When tetragonal yttrium tantalate (P-4m2, No. 115) is calculated with MS2 (remark: doubtful), the average electron effective mass is 0.70 m0.

We ran GGA-PBEsol on B3 zinc(II) oxide (+1.5% (111) biaxial strain) and found that its average electron effective mass is 0.11 m0. Experiment gives unstrained ZnO (phase not stated) an electron mass of 0.24 m_e (single crystal, bare mass, magnetic field perpendicular to c, cyclotron resonance).

When trigonal ordered In0.5Ga0.5N (P3m1, No. 156) (ε_biax = +3% in the (11-20) plane, all other strains zero) is calculated with r²SCAN, the average electron effective mass is 0.05 m0.

When rhombohedral ordered Mg0.75Hg0.25Se0.25Te0.75 (R3m, No. 160) is calculated with GGA-PBEsol, the average electron effective mass is 0.10 m0.

When rhombohedral C4Ge2PbSi5 (R3, No. 146) is calculated with r²SCAN, the average electron effective mass is 0.55 m0.

We ran LDA (VWN) on 3R-molybdenum(IV) sulfide (R3m, No. 160) (shear strain of +2.25% between the [0001] and [11-20] directions) (remark: doubtful: the result may have an error that comes from the set-up or the analysis) and found that its average electron effective mass is 0.60 m0. Experiment gives MoS2 (P63/mmc) an electron mass of 0.85 m_e (approximate, electron-doped surface layer, density of order 1e13 cm-2, ARPES).

We ran DFT-LDA on RbPbI2Br (P4/mmm) (at 3 GPa) and found that its average electron effective mass is 0.12 m0.

When rhombohedral ordered SnGe0.5Si0.5O3 (R3, No. 146) is calculated with GGA-PBEsol, the average electron effective mass is 0.86 m0.

When trigonal ordered Cd0.75Hg0.25S (P3m1, No. 156) (ε = +2% along [11-20], all other strain components zero) is calculated with GGA-PBEsol, the average electron effective mass is 0.07 m0.

We ran GGA-PBEsol on hexagonal N8Si3Zr3 (P-6, No. 174) and found that its average electron effective mass is 0.47 m0.

When R-phase BFO (at 15 GPa) is calculated with LDA+U, the average electron effective mass is 1.05 m0.

We ran rev-vdW-DF2 on Ge2SSe (Pmn21) (+1.2% biaxial strain in the (010) plane) (remark: doubtful) and found that its average electron effective mass is 0.28 m0.